{"formula": "Al3Sc (scandium trialuminide)", "sg": "Pm-3m, no. 221", "case": "Mo dissolved, rich conditions defined by equilibrium with the elemental solids or by vacancy formation energies falling to zero, other intermetallic or compound phases disregarded", "xc": "RPBE on r2SCAN geometries", "remark": "the same calculation in r2SCAN missed its lab check", "activation energy for Al-vacancy-mediated diffusion at equilibrium under Al-rich conditions, referenced to the most stable site [eV]": 4.10, "equilibrium activation energy for diffusion by the Al vacancy mechanism, relative to its most stable site (Sc-rich limit) [eV]": 2.56}
{"formula": "TiAl3 (titanium trialuminide)", "sg": "I4/mmm, no. 139", "case": "Ir dissolved, rich conditions defined by equilibrium with the elemental solids or by vacancy formation energies falling to zero, other intermetallic or compound phases disregarded", "xc": "DFT (r2SCAN)", "remark": "this method missed its lab check; this route is in doubt", "equilibrium activation energy for diffusion by the Al vacancy mechanism, relative to its most stable site (Ti-rich limit) [eV]": 3.10, "activation energy for Al-vacancy-mediated diffusion at equilibrium under Al-rich conditions, referenced to the most stable site [eV]": 4.84}
{"formula": "CuAl2 (copper dialuminide)", "sg": "I4/mcm, no. 140", "case": "Mn dissolved, rich conditions defined by equilibrium with the elemental solids or by vacancy formation energies falling to zero, other intermetallic or compound phases disregarded", "xc": "DFT (r2SCAN)", "remark": "this method missed its lab check; this route is in doubt", "equilibrium activation energy for diffusion by the Al vacancy mechanism, relative to its most stable site (Cu-rich limit) [eV]": 1.66, "activation energy for Al-vacancy-mediated diffusion at equilibrium under Al-rich conditions, referenced to the most stable site [eV]": 2.11}
{"formula": "NiAl (nickel monoaluminide)", "sg": "Pm-3m, no. 221", "case": "Au dissolved, rich conditions defined by equilibrium with the elemental solids or by vacancy formation energies falling to zero, other intermetallic or compound phases disregarded", "xc": "DFT (r2SCAN)", "remark": "this method missed its lab check", "equilibrium activation energy for diffusion by the Al vacancy mechanism, relative to its most stable site (Ni-rich limit) [eV]": 3.26, "activation energy for Al-vacancy-mediated diffusion at equilibrium under Al-rich conditions, referenced to the most stable site [eV]": 5.43}